DFT results

- rhombohedral BaIr₂Pd (R3m): r2SCAN lowest optical phonon frequency at Γ (imaginary shown as negative) 57.60 cm-1
- rhombohedral BePbSSe (R3m): PET-OMAD-S (machine-learned potential) lowest optical phonon frequency at Γ (imaginary shown as negative) 19.92 cm-1
- orthorhombic HZnOF (Pnma): PBEsol lowest optical phonon frequency at Γ (imaginary shown as negative) 64.35 cm-1
- MgAgCl3 (P-31m), +2.4% biaxial strain in the (11-20) plane, other dimensions held: r2SCAN lowest optical phonon frequency at Γ (imaginary shown as negative) 28.25 cm-1, direction-averaged optical dielectric constant 3.105, zero-frequency electronic refractive index (directional average) 1.762
- tetragonal CuGa₃As₂Te₂ (P4̄m2): PET-MAD-S 1.6 (machine-learned potential) lowest optical phonon frequency at Γ (imaginary shown as negative) 54.78 cm-1, Tr(κL)/3 at 300 K 12.86 W/mK, κL (⊥ c, 300 K) 14.52 W/mK, c-axis phonon thermal conductivity κph at T = 300 K 9.544 W/mK, mean κ_lat of the monoisotopic crystal at T = 300 K 13.21 W/mK
- CaTlSbBr2F4 (C2): PBEsol lowest optical phonon frequency at Γ (imaginary shown as negative) -41.56 cm-1, direction-averaged optical dielectric constant 3.592, zero-frequency electronic refractive index (directional average) 1.895
- trigonal Ag₃CuAl₂ (P3m1): PET-OMat-S (machine-learned potential) lowest optical phonon frequency at Γ (imaginary shown as negative) 37.54 cm-1
- trigonal SnPt₂S₄Se₂ (P3m1), -1.5% uniaxial strain along [1-100]: rVV10 lowest optical phonon frequency at Γ (imaginary shown as negative) 24.74 cm-1
- orthorhombic LaYCu₂Al₆ (Amm2), on the lattice of LaYCu2In6: r2SCAN lowest optical phonon frequency at Γ (imaginary shown as negative) 46.48 cm-1
- rhombohedral CsKNb₂O₆ (R3m): r2SCAN lowest optical phonon frequency at Γ (imaginary shown as negative) 142.8 cm-1, direction-averaged optical dielectric constant 4.582, zero-frequency electronic refractive index (directional average) 2.141, ne − no -0.156
- rhombohedral Ti₂Ru₃P₂ (R3m): PET-MAD-S 1.6 (machine-learned potential) lowest optical phonon frequency at Γ (imaginary shown as negative) 137.9 cm-1
- monoclinic In₄Se₅S (Pm): r2SCAN lowest optical phonon frequency at Γ (imaginary shown as negative) 27.30 cm-1
- monoclinic Cs₄TeSeS₄ (Cm): HSE06 lowest optical phonon frequency at Γ (imaginary shown as negative) 29.11 cm-1
- Sc3SiTe2 (Immm): PET-OMAD-S (machine-learned potential) lowest optical phonon frequency at Γ (imaginary shown as negative) 75.15 cm-1
- CdZn2HgSeTe3 (Cm): PBEsol lowest optical phonon frequency at Γ (imaginary shown as negative) 24.80 cm-1
- monoclinic Se (C2/m), at 4 GPa: LDA (remark: doubtful) lowest optical phonon frequency at Γ (imaginary shown as negative) -70.26 cm-1
- beta-ZrSi (Cmcm), -1.2% uniaxial strain along [010]: HISS lowest optical phonon frequency at Γ (imaginary shown as negative) 165.5 cm-1
- scheelite LuNbO4 (I41/a), +1% biaxial strain in the (001) plane: PBEsol lowest optical phonon frequency at Γ (imaginary shown as negative) 104.4 cm-1, direction-averaged optical dielectric constant 5.015, zero-frequency electronic refractive index (directional average) 2.239, ne − no -0.088
- orthorhombic PbO₂ (Pnnm), at 1.5 GPa: PBEsol (remark: doubtful: the cell may not be fully relaxed) lowest optical phonon frequency at Γ (imaginary shown as negative) -38.16 cm-1
- hexagonal Mg₄IrPtSi₂ (P6̄m2): PET-OMat-S (machine-learned potential) lowest optical phonon frequency at Γ (imaginary shown as negative) 79.38 cm-1
- cubic Sr₃SbBr₃ (Pm3̄m): r2SCAN lowest optical phonon frequency at Γ (imaginary shown as negative) 42.07 cm-1, Tr(κL)/3 at 300 K 2.079 W/mK, mean κ_lat of the monoisotopic crystal at T = 300 K 2.088 W/mK
- tetragonal NiAlCu₂ (I4̄m2): HSE06 lowest optical phonon frequency at Γ (imaginary shown as negative) 155.1 cm-1
- monoclinic BaGe₂O₅ (C2/c): rigid-ion Morse (force field) lowest optical phonon frequency at Γ (imaginary shown as negative) 54.27 cm-1
- triclinic Cu₂ZnSnS₃Se (P1): PET-MAD-S 1.6 (machine-learned potential) lowest optical phonon frequency at Γ (imaginary shown as negative) 66.44 cm-1